{"formula": "InSeCl", "sg": "Cm", "xc": "r²SCAN with spin-orbit coupling", "VB-edge spin splitting Δ_v from r2SCAN [meV]": 37, "conduction-band-edge spin splitting calculated with r²SCAN [meV]": 0.000, "CBM Rashba splitting parameter calculated with r²SCAN [eV Å]": 0.06, "proportion of conduction band edge spin polarization along one axis, r2SCAN meta-GGA [%]": 96, "overall proportion of CBM spin polarization along one axis from r2SCAN [%]": 83}
{"formula": "KN₃", "sg": "P2/m, #10", "xc": "r²SCAN", "static dielectric constant ε_0": 6, "lab value": "KN3 (I4/mcm): static permittivity 6.9"}